Relaxed structures from a DFT study of an ordered monolayer of the thiol C11H24OS (R-SH → RS* + ½ H2, R = 11-hydroxyundecyl) on bare Ir(111)

They can include metastable forms, forms that only their symmetry keeps from distorting, and reference structures, such as a clean host or a free molecule. Many lattices were held, and may come from another functional. Learned potentials proposed many of the starting structures, and made any amorphous part.

A slab (11 C, 23 H, 12 Ir, 1 O and 1 S atoms), relaxed in rev-vdW-DF2 with the first 6 atoms held:
48
Lattice="-4.0664 -2.3477 0 0 -4.6954 0 0 0 42" pbc="T T F"
Ir -2.711 -3.13 1
Ir 0 -3.13 1
Ir -1.355 -0.783 1
Ir -1.355 -3.913 3.213
Ir -2.711 -1.565 3.213
Ir 0 -1.565 3.213
Ir -2.706 -4.695 5.401
Ir -1.356 -2.333 5.442
Ir -4.054 -2.36 5.452
Ir -4.051 -5.465 7.568
Ir -2.699 -3.124 7.712
Ir -1.351 -0.786 7.705
S -2.14 -4.367 9.624
H -3.881 -6.339 10.204
C -0.768 -3.729 10.687
H -0.853 -2.631 10.721
H -0.918 -0.777 11.946
C -0.88 -4.373 12.063
H -1.829 -4.078 12.547
H -2.826 -1.961 12.459
C -3.766 -6.355 12.961
H -3.712 -5.255 13.068
H -3.9 -3.406 14.228
C -3.84 -2.306 14.341
H -1.716 -2.264 14.738
H -0.713 -4.351 14.841
C -2.655 -1.96 15.238
H -2.593 -5.556 15.351
H -2.804 -3.71 16.495
C -2.736 -2.612 16.616
H -0.616 -2.596 17.051
H -3.678 -2.307 17.11
C -1.562 -2.282 17.533
H -1.487 -1.185 17.655
H -1.751 -4.038 18.777
C -1.681 -2.94 18.906
H -3.639 -5.268 19.377
H -2.635 -2.635 19.376
C -0.526 -2.623 19.853
H -0.462 -1.528 19.998
H -0.714 -4.416 21.045
C -0.662 -3.323 21.204
H -2.613 -5.587 21.628
H -1.609 -3.036 21.695
C -3.573 -5.387 22.144
H -3.576 -4.326 22.458
O -3.712 -6.256 23.284
H -2.989 -6.057 23.909

A slab (11 C, 23 H, 12 Ir, 1 O and 1 S atoms), relaxed in rev-vdW-DF2 with the first 6 atoms held:
48
Lattice="-4.0664 -2.3477 0 0 -4.6954 0 0 0 42" pbc="T T F"
Ir -2.711 -3.13 1
Ir 0 -3.13 1
Ir -1.355 -0.783 1
Ir -1.355 -3.913 3.213
Ir -2.711 -1.565 3.213
Ir 0 -1.565 3.213
Ir -2.723 -4.705 5.443
Ir -4.052 -2.357 5.445
Ir -1.352 -2.358 5.407
Ir -1.354 -0.797 7.572
Ir -4.065 -5.467 7.705
Ir -2.703 -3.114 7.709
S -1.356 -3.346 9.621
H -0.608 -1.134 10.265
C -1.298 -1.855 10.725
H -2.312 -1.42 10.727
H -3.923 -5.127 12.038
C -0.83 -2.259 12.118
H -2.006 -4.059 12.345
H -0.63 -1.332 12.688
C -1.809 -3.126 12.904
H -2.781 -2.601 12.975
H -0.317 -3.967 14.218
C -1.297 -3.458 14.303
H -2.43 -5.277 14.599
H -1.096 -2.518 14.852
C -2.234 -4.328 15.133
H -3.216 -3.826 15.226
H -0.696 -0.426 16.427
C -1.682 -4.626 16.525
H -2.79 -1.755 16.872
H -1.484 -3.672 17.05
C -2.591 -5.493 17.39
H -3.575 -4.998 17.498
H -1.013 -1.558 18.654
C -2.002 -5.77 18.772
H -3.091 -2.904 19.146
H -1.805 -4.81 19.285
C -2.878 -1.949 19.664
H -3.859 -6.155 19.808
H -1.259 -2.735 20.86
C -2.231 -2.234 21.018
H -3.376 -4.034 21.358
H -2.012 -1.29 21.548
C -3.072 -3.124 21.913
H -3.992 -2.6 22.235
O -2.266 -3.485 23.051
H -2.816 -4.008 23.664

A slab (11 C, 23 H, 12 Ir, 1 O and 1 S atoms), relaxed in rev-vdW-DF2 with the first 6 atoms held:
48
Lattice="-4.0664 -2.3477 0 0 -4.6954 0 0 0 42" pbc="T T F"
Ir -2.711 -3.13 1
Ir 0 -3.13 1
Ir -1.355 -0.783 1
Ir -1.355 -3.913 3.213
Ir -2.711 -1.565 3.213
Ir 0 -1.565 3.213
Ir -4.058 -7.033 5.449
Ir -2.709 -4.696 5.399
Ir -1.36 -2.358 5.445
Ir -1.359 -0.786 7.568
Ir -2.709 -3.13 7.709
Ir -0.008 -3.134 7.713
S -3.186 -4.412 9.6
H -1.145 -0.873 10.314
C -0.248 -1.261 10.816
H -3.729 -2.746 11.186
H -1.381 -2.926 11.613
C -0.586 -2.231 11.946
H -3.771 -5.21 12.172
H -1.886 -5.56 13.028
C -0.997 -1.494 13.223
H -0.188 -0.786 13.494
H -2.124 -3.079 14.197
C -1.262 -2.417 14.411
H -0.394 -3.093 14.547
H -2.396 -5.7 15.607
C -1.502 -1.651 15.712
H -0.652 -0.958 15.878
H -2.535 -3.212 16.812
C -1.655 -2.551 16.938
H -0.778 -3.226 17.002
H -2.676 -5.811 18.203
C -1.782 -1.769 18.245
H -0.915 -1.085 18.342
H -2.742 -3.322 19.416
H -0.977 -3.331 19.508
C -1.858 -2.658 19.486
H -2.811 -5.906 20.785
C -1.917 -1.865 20.792
H -1.045 -1.183 20.841
H -2.815 -3.431 22.004
H -1.044 -3.412 22.037
C -1.937 -2.758 22.032
C -1.964 -1.969 23.328
H -2.869 -6.028 23.377
H -1.081 -1.302 23.392
O -1.957 -2.916 24.412
H -1.985 -2.418 25.249

A slab (22 C, 46 H, 28 Ir, 2 O and 2 S atoms), relaxed in rev-vdW-DF2 with the first 14 atoms held:
100
Lattice="-9.4882 -2.3477 0 0 -4.6954 0 0 0 42" pbc="T T F"
Ir -6.777 -5.478 1
Ir -4.066 -5.478 1
Ir -8.133 -3.13 1
Ir -5.422 -3.13 1
Ir -2.711 -3.13 1
Ir 0 -3.13 1
Ir -1.355 -0.783 1
Ir -8.133 -6.261 3.213
Ir -6.777 -3.913 3.213
Ir -4.066 -3.913 3.213
Ir -1.355 -3.913 3.213
Ir -5.422 -1.565 3.213
Ir -2.711 -1.565 3.213
Ir 0 -1.565 3.213
Ir -8.131 -4.693 5.416
Ir -5.425 -4.687 5.443
Ir -2.719 -4.694 5.415
Ir -9.479 -2.355 5.418
Ir -1.366 -2.359 5.42
Ir -6.785 -2.333 5.444
Ir -4.066 -2.335 5.438
Ir -0.027 -3.168 7.591
Ir -5.418 -3.078 7.576
Ir -1.326 -0.819 7.574
Ir -6.775 -5.472 7.726
Ir -4.052 -5.48 7.713
Ir -2.676 -3.151 7.72
Ir -8.158 -3.136 7.711
S -7.701 -4.394 9.626
S -3.446 -4.268 9.624
H -1.502 -1.058 9.916
H -5.807 -2.919 10.093
C -2.164 -5.176 10.597
C -6.588 -3.394 10.716
H -0.674 -3.645 10.876
H -7.242 -2.586 11.095
H -2.754 -1.217 11.177
H -5.388 -5.041 11.418
C -1.358 -4.255 11.497
C -5.988 -4.215 11.845
H -9.412 -3.453 12.006
H -2.03 -3.55 12.022
H -4.367 -2.816 12.103
H -6.79 -4.684 12.447
C -0.568 -0.371 12.53
C -5.109 -3.337 12.74
H -8.457 -5.997 12.855
H -1.276 -0.969 13.138
H -5.729 -2.542 13.198
H -3.754 -4.902 13.375
C -9.207 -6.546 13.457
C -4.379 -4.111 13.835
H -0.358 -3.423 13.922
H -7.879 -3.441 14.097
H -2.772 -2.682 14.09
H -5.118 -4.642 14.467
C -8.503 -2.649 14.555
C -3.51 -3.219 14.721
H -6.876 -5.954 14.856
H -9.262 -3.179 15.164
H -4.14 -2.432 15.179
H -2.148 -4.777 15.36
C -7.637 -6.477 15.468
C -2.775 -3.986 15.818
H -8.261 -5.68 15.917
H -6.324 -3.372 16.132
H -1.16 -2.569 16.084
H -3.516 -4.518 16.447
C -6.937 -2.565 16.578
C -1.907 -3.099 16.71
H -5.294 -5.882 16.834
H -7.698 -3.075 17.203
H -2.534 -2.309 17.165
H -0.56 -4.667 17.351
C -6.055 -1.687 17.466
C -1.185 -3.877 17.81
H -6.664 -5.569 17.903
H -9.057 -4.815 18.082
H -4.761 -3.283 18.143
H -1.929 -4.408 18.435
C -5.35 -2.455 18.584
C -0.314 -2.999 18.708
H -3.685 -1.078 18.777
H -6.107 -2.926 19.24
H -0.937 -2.213 19.178
H -8.467 -2.247 19.321
C -4.435 -1.568 19.427
C -9.078 -6.149 19.79
H -5.023 -5.456 19.899
H -7.468 -4.717 19.998
H -3.134 -3.182 20.063
H -0.326 -4.314 20.437
C -3.704 -2.343 20.506
C -8.169 -5.285 20.644
H -8.758 -4.544 21.218
H -4.432 -2.775 21.222
O -2.811 -1.431 21.181
O -7.433 -6.149 21.534
H -2.334 -1.927 21.872
H -6.907 -5.59 22.135

A slab (22 C, 46 H, 28 Ir, 2 O and 2 S atoms), relaxed in rev-vdW-DF2 with the first 14 atoms held:
100
Lattice="-9.4882 -2.3477 0 0 -4.6954 0 0 0 42" pbc="T T F"
Ir -6.777 -5.478 1
Ir -4.066 -5.478 1
Ir -8.133 -3.13 1
Ir -5.422 -3.13 1
Ir -2.711 -3.13 1
Ir 0 -3.13 1
Ir -1.355 -0.783 1
Ir -8.133 -6.261 3.213
Ir -6.777 -3.913 3.213
Ir -4.066 -3.913 3.213
Ir -1.355 -3.913 3.213
Ir -5.422 -1.565 3.213
Ir -2.711 -1.565 3.213
Ir 0 -1.565 3.213
Ir -8.143 -4.695 5.405
Ir -5.413 -4.687 5.414
Ir -2.709 -4.699 5.415
Ir -6.781 -2.345 5.405
Ir -1.368 -2.343 5.446
Ir -4.06 -2.363 5.45
Ir -0.001 -0.01 5.468
Ir -9.463 -5.45 7.594
Ir -6.782 -5.462 7.572
Ir -4.091 -5.494 7.593
Ir -8.138 -3.144 7.729
Ir -5.423 -3.112 7.689
Ir -2.729 -3.139 7.712
Ir -1.348 -0.786 7.711
S -2.242 -4.442 9.613
S -6.743 -2.791 9.593
H -0.096 -3.353 10.042
H -5.851 -4.955 10.341
C -0.923 -3.718 10.686
C -6.23 -4.058 10.854
H -4.365 -3.001 11.036
H -9.445 -3.236 11.154
H -1.391 -2.844 11.173
H -7.13 -4.318 11.436
C -0.437 -4.749 11.698
C -5.171 -3.36 11.705
H -8.063 -6.1 12.126
H -5.616 -2.46 12.171
H -1.302 -0.478 12.245
H -4.035 -5.098 12.332
C -8.94 -6.474 12.689
C -4.561 -4.242 12.797
H -2.792 -3.018 13.045
H -9.409 -5.586 13.156
H -7.946 -3.596 13.341
H -5.364 -4.668 13.429
C -3.594 -3.447 13.679
C -8.454 -2.722 13.791
H -4.132 -2.58 14.111
H -6.664 -6.277 14.176
H -9.322 -3.124 14.349
H -2.4 -5.113 14.391
C -2.964 -4.258 14.812
C -7.5 -2.019 14.758
H -1.242 -2.972 15.076
H -8.022 -5.856 15.223
H -3.767 -4.7 15.435
H -6.381 -3.763 15.394
C -2.043 -3.42 15.7
C -6.921 -2.912 15.855
H -2.615 -2.568 16.115
H -5.168 -1.691 16.178
H -7.745 -3.356 16.447
H -0.82 -0.356 16.438
C -1.405 -4.205 16.847
C -5.975 -2.15 16.784
H -9.196 -5.241 17.108
H -6.522 -6 17.245
H -4.772 -3.834 17.423
H -2.204 -4.661 17.465
C -0.505 -3.345 17.733
C -5.347 -3.006 17.883
H -1.089 -2.496 18.136
H -3.653 -1.703 18.202
H -6.145 -3.486 18.482
H -8.79 -2.631 18.482
C -4.433 -2.203 18.811
C -9.347 -6.46 18.888
H -7.627 -5.151 19.065
H -5.015 -1.394 19.292
H -3.176 -3.868 19.411
H -0.65 -4.524 19.543
C -8.403 -5.591 19.719
C -3.761 -3.059 19.887
H -2.089 -1.707 20.141
H -8.961 -4.746 20.163
H -7.171 -2.541 20.412
H -4.525 -3.553 20.515
C -7.712 -6.364 20.827
C -2.83 -2.245 20.767
H -3.396 -1.481 21.333
H -8.46 -6.746 21.548
O -6.789 -5.467 21.482
O -2.154 -3.148 21.668
H -6.321 -5.965 22.177
H -1.623 -2.617 22.288

A slab (22 C, 46 H, 28 Ir, 2 O and 2 S atoms), relaxed in rev-vdW-DF2 with the first 14 atoms held:
100
Lattice="-9.4882 -2.3477 0 0 -4.6954 0 0 0 42" pbc="T T F"
Ir -6.777 -5.478 1
Ir -4.066 -5.478 1
Ir -8.133 -3.13 1
Ir -5.422 -3.13 1
Ir -2.711 -3.13 1
Ir 0 -3.13 1
Ir -1.355 -0.783 1
Ir -8.133 -6.261 3.213
Ir -6.777 -3.913 3.213
Ir -4.066 -3.913 3.213
Ir -1.355 -3.913 3.213
Ir -5.422 -1.565 3.213
Ir -2.711 -1.565 3.213
Ir 0 -1.565 3.213
Ir -8.126 -4.706 5.426
Ir -5.419 -4.693 5.402
Ir -1.361 -2.351 5.424
Ir -6.78 -2.341 5.412
Ir -4.054 -2.349 5.428
Ir -0.017 -0.014 5.424
Ir -2.718 -4.697 5.49
Ir -9.447 -5.516 7.588
Ir -8.137 -3.141 7.6
Ir -5.426 -3.14 7.564
Ir -6.8 -5.469 7.708
Ir -4.108 -5.475 7.683
Ir -2.681 -3.125 7.723
Ir -1.317 -0.789 7.709
S -5.489 -5.388 9.639
S -2.069 -1.874 9.637
H -9.381 -5.353 9.981
H -6.343 -2.939 10.039
C -0.678 -2.573 10.634
C -5.911 -2.166 10.694
H -4.026 -3.182 10.933
H -9.129 -3.052 10.909
H -1.13 -3.397 11.213
H -6.732 -1.756 11.31
C -0.116 -1.481 11.538
C -4.811 -2.741 11.572
H -7.721 -4.78 11.987
H -5.271 -3.595 12.11
H -3.629 -0.993 12.091
H -0.948 -0.991 12.082
C -8.597 -4.393 12.542
C -4.187 -1.8 12.602
H -2.47 -3.068 12.955
H -9.048 -5.265 13.055
H -7.6 -2.549 13.109
H -4.986 -1.307 13.19
C -3.262 -2.567 13.549
C -8.115 -3.396 13.598
H -3.837 -3.387 14.024
H -6.343 -4.536 14.058
H -8.987 -2.962 14.126
H -2.02 -0.903 14.185
C -7.175 -4.054 14.608
C -2.61 -1.722 14.642
H -0.932 -3.051 14.961
H -7.712 -4.877 15.118
H -6.023 -2.3 15.155
H -3.399 -1.227 15.243
C -1.716 -2.551 15.566
C -6.585 -3.112 15.657
H -2.317 -3.368 16.013
H -4.869 -4.361 16.057
H -7.402 -2.617 16.218
H -0.434 -0.939 16.243
C -5.665 -3.846 16.633
C -1.052 -1.746 16.682
H -8.901 -5.467 16.997
H -6.236 -4.651 17.134
H -4.42 -2.164 17.189
H -1.833 -1.236 17.281
C -0.187 -2.607 17.603
C -5.015 -2.953 17.688
H -0.807 -3.413 18.041
H -3.353 -4.278 18.073
H -8.405 -3.343 18.288
H -5.8 -2.422 18.261
C -8.995 -4.17 18.726
C -4.122 -3.732 18.655
H -7.327 -5.538 18.95
H -4.722 -4.507 19.169
H -2.821 -2.077 19.185
H -0.279 -1.355 19.366
C -8.086 -5.047 19.588
C -3.433 -2.845 19.693
H -1.808 -4.237 20.026
H -8.676 -5.855 20.058
H -6.796 -3.425 20.227
H -4.187 -2.3 20.292
C -2.534 -3.643 20.619
C -7.369 -4.263 20.67
H -3.128 -4.36 21.217
O -6.479 -5.168 21.358
H -8.103 -3.828 21.376
O -1.834 -2.72 21.479
H -6.007 -4.667 22.047
H -1.316 -3.237 22.122

A slab (11 C, 23 H, 16 Ir, 1 O and 1 S atoms), relaxed in rev-vdW-DF2 with the first 8 atoms held:
52
Lattice="2.7109 4.6954 0 -2.7109 4.6954 0 0 0 42" pbc="T T F"
Ir 0 1.565 1
Ir -1.355 3.913 1
Ir 1.355 3.913 1
Ir 0 6.261 1
Ir 0 3.13 3.213
Ir -1.355 5.478 3.213
Ir 1.356 5.478 3.213
Ir 0 7.826 3.213
Ir -1.353 2.345 5.418
Ir 1.352 2.351 5.43
Ir 0.002 4.697 5.414
Ir 2.703 4.698 5.456
Ir -1.373 3.923 7.586
Ir 0.039 6.242 7.605
Ir 0.012 1.561 7.714
Ir 1.354 3.921 7.727
S 0.854 2.641 9.623
H -1.335 3.685 10.006
C -0.58 3.209 10.665
H 1.286 5.928 10.661
H -0.174 3.975 11.349
C -1.143 2.001 11.408
H -1.905 5.913 11.942
H 0.63 7.001 11.911
H 1.903 4.059 12.327
C -0.165 1.423 12.434
C 2.054 4.836 13.101
H 0.041 2.187 13.209
H 1.06 5.011 13.561
H -1.411 4.133 13.704
H -0.323 6.94 14.105
C -2.403 4.316 14.167
H -2.24 5.105 14.926
C -0.169 7.736 14.86
H 1.548 3.223 15.313
H -0.922 2.356 15.48
H 0.15 5.173 15.866
C 0.794 7.234 15.935
C 0.317 5.958 16.629
H -1.761 3.335 16.688
H -0.668 6.139 17.103
H 2.281 5.264 17.217
H 0.637 3.369 17.543
C 1.29 5.431 17.684
C 0.802 4.132 18.325
H 1.458 6.197 18.464
H -0.177 4.298 18.813
H 0.059 8.117 18.875
C 1.777 3.568 19.342
O 1.252 2.308 19.811
H 1.907 4.274 20.186
H -0.827 6.623 20.447

A slab (11 C, 23 H, 16 Ir, 1 O and 1 S atoms), relaxed in rev-vdW-DF2 with the first 8 atoms held:
52
Lattice="-5.4218 0 0 0 -4.6954 0 0 0 42" pbc="T T F"
Ir -2.711 -3.13 1
Ir 0 -3.13 1
Ir -4.066 -0.783 1
Ir -1.355 -0.783 1
Ir -4.066 -3.913 3.213
Ir -1.355 -3.913 3.213
Ir -2.711 -1.565 3.213
Ir 0 -1.565 3.213
Ir -0.002 -4.684 5.445
Ir -4.071 -2.349 5.417
Ir -1.348 -2.343 5.423
Ir -2.701 -0.005 5.422
Ir -2.739 -3.164 7.589
Ir -4.04 -0.767 7.591
Ir -0.009 -3.129 7.704
Ir -1.377 -0.796 7.703
S -0.531 -1.863 9.615
H -2.506 -3.28 9.951
C -1.845 -2.689 10.621
H -3.198 -1.021 10.756
H -1.293 -3.408 11.256
C -2.647 -1.693 11.442
H -4.29 -3.062 11.75
H -1.967 -1.058 12.042
C -3.63 -2.419 12.364
H -5.046 -0.795 12.54
H -3.07 -3.105 13.031
C -4.477 -1.47 13.21
H -0.692 -2.847 13.55
H -3.812 -0.815 13.807
C -0.018 -2.2 14.146
H -1.432 -0.574 14.375
H -4.865 -2.89 14.796
C -0.854 -1.266 15.02
H -2.483 -2.651 15.351
H -0.179 -0.623 15.619
C -1.811 -2.009 15.953
H -3.235 -0.398 16.193
H -1.231 -2.702 16.593
C -2.651 -1.085 16.836
H -4.236 -2.524 17.159
H -1.988 -0.444 17.447
C -3.602 -1.844 17.763
H -5.082 -0.268 17.924
H -3.012 -2.498 18.433
C -4.495 -0.922 18.595
H -0.622 -2.411 18.874
H -3.872 -0.256 19.219
C -0.034 -1.694 19.48
O -0.911 -0.749 20.127
H -4.9 -2.284 20.234
H -1.505 -1.243 20.721

A slab (11 C, 23 H, 16 Ir, 1 O and 1 S atoms), relaxed in rev-vdW-DF2 with the first 8 atoms held:
52
Lattice="-5.4218 0 0 0 -4.6954 0 0 0 42" pbc="T T F"
Ir -2.711 -3.13 1
Ir 0 -3.13 1
Ir -4.066 -0.783 1
Ir -1.355 -0.783 1
Ir -4.066 -3.913 3.213
Ir -1.355 -3.913 3.213
Ir -2.711 -1.565 3.213
Ir 0 -1.565 3.213
Ir -2.714 -4.691 5.421
Ir -1.365 -2.355 5.422
Ir -4.062 -2.339 5.441
Ir -5.415 -0.006 5.421
Ir -0.031 -3.108 7.579
Ir -1.329 -0.81 7.596
Ir -2.707 -3.133 7.707
Ir -4.058 -0.78 7.701
S -3.267 -4.377 9.631
H -5.405 -3.198 9.778
C -4.747 -3.719 10.517
H -5.304 -4.612 10.849
H -3.839 -1.922 11.31
H -0.922 -1.758 11.462
C -4.446 -2.774 11.669
C -0.355 -2.285 12.256
H -3.847 -3.288 12.446
H -0.974 -3.164 12.522
H -5.024 -0.498 13.237
H -2.123 -0.382 13.182
C -0.227 -1.379 13.48
C -1.593 -0.92 13.994
H -2.215 -1.809 14.217
H -5.11 -1.916 14.286
H -3.432 -3.75 14.941
H -0.908 -3.83 15.016
C -1.522 -0.03 15.235
C -2.896 -4.291 15.747
H -0.984 -0.569 16.041
H -3.509 -0.492 15.962
H -4.737 -2.434 16.676
H -2.215 -2.512 16.774
C -2.831 -3.406 16.992
C -4.207 -2.964 17.493
H -4.819 -3.855 17.725
H -2.302 -3.945 17.803
H -0.648 -1.138 18.359
H -3.535 -1.162 18.504
C -4.141 -2.059 18.724
C -0.101 -1.616 19.19
H -3.633 -2.597 19.548
H -0.691 -2.493 19.518
O -0.057 -0.615 20.225
H -5.027 -1.002 20.997
